First-principles data

silanol-terminated SiO2 (α-cristobalite, (101) face) with 4.9 single ≡Si–OH sites per nm², N atom (in C6H17HfN2O2; bonded to 2 C and Hf; one of 2 alike) of the adsorbed product of the step O-Hf(NEtMe)3* + H2O2 → O-Hf(NEtMe)2(OOH)* + HNEtMe (earlier: Hf(NEtMe)4 binds at O-H and loses NEtMe as HNEtMe), coverage 0.61 per nm²
functional: r2SCAN ΔSCF on r2SCAN+rVV10 geometries
remark: not checked against measurements; the product may have lower forms
binding-energy offset of the N 1s photoemission line from that of N bonded to one Hf and 2 C in Hf(NMeEt)4 gas: 0.07 eV
initial-state component of the N 1s XPS chemical shift relative to nitrogen bonded to 2 C and Hf in gaseous tetrakis(ethylmethylamido)hafnium: 0.50 eV
screening contribution to the N 1s binding energy shift with respect to N bound to 2 C and Hf in gaseous TEMAH: -0.43 eV